PBE+D3(BJ) gives a neutral platinum vacancy (next to 2 S and 4 Se) in Pt₃TiSSe₇ in Pm, no. 6 (periodic cell with 24 atoms) an electronic density of states near the Fermi level (within about 0.4 eV) of 0.357 states/eV per atom.

DFT (LDA) gives a slab cut parallel to the (010) plane of NiFeB₂ (about 9 Å thick, orientation given in the ordered crystal's axes, with manganese in place of the outermost iron) a magnetic moment per atom of 0.14 μB per atom.

r²SCAN+SOC predicts that GaIn₂Sb₃ in P3m1, no. 156 (remark: doubtful) has an electronic density of states near the Fermi level (within about 0.4 eV) of 0.033 states/eV per atom.

PET-OMAD-S (machine-learned potential) predicts that a sheet of W2Zr2S6TeSe has a heat of formation of -0.96 eV per atom.

PW91 gives TaSi in Cmmm, no. 65 a cell volume per atom of 15.9 Å3/atom.

DFT (LDA) gives an yttrium dopant on a magnesium site (site 1 of 3) in ZnMgO₂ in P3m1, no. 156 (site fraction 1/9) an a of 3.283 Å, a cell parameter along the c axis of 15.20 Å, an average nearest-neighbor distance at the 4-coordinate dopant site of 2.140 Å and a change in average atomic volume of 3.145 %.

DFT-PBEsol gives alpha-iron(111) surface (film 6.4 angstroms in thickness) a magnetic moment per atom of 2.37 μB per atom.

DFT-PBE predicts that a cobalt dopant on a nickel site in CaF2-type nickel disilicide (site fraction 1/8) has an electronic density of states near the Fermi level (within about 0.4 eV) of 0.257 states/eV per atom.

DFT-PBEsol predicts that a neutral oxygen interstitial in spinel magnesium gallate in Fd3̄m, no. 227 (periodic cell with 28 atoms) has a maximum atomic displacement in the host lattice of 0.678 Å.

DFT-PBEsol predicts that GaAlSc₄Y₂N₈ in Cmmm, no. 65 has a harmonic average of the effective mass of holes over crystal directions of 0.402 mₑ, a polycrystalline shear modulus in the Voigt-Reuss-Hill approximation of 130.7 GPa, an E_VRH of 321.1 GPa, a maximum zone-centre phonon frequency ω_max of the modelled cell of 673.8 cm-1, a Voigt-Reuss-Hill Poisson ratio ν_VRH of 0.229 and a longitudinal sound velocity v_l (polycrystalline) of 8.545 km s⁻¹.

DFT-PBEsol predicts that a neutral C interstitial in HfNb3C4 in R-3m (32-atom cell) has an electronic density of states near the Fermi level (within about 0.4 eV) of 0.310 states/eV per atom.

DFT-r2SCAN predicts that a neutral zinc vacancy in ZnCdMg₂O₄ in P3m1, no. 156 (32-atom cell, μ_i = μ_i(pure element)) has a defect formation energy of 6.22 eV.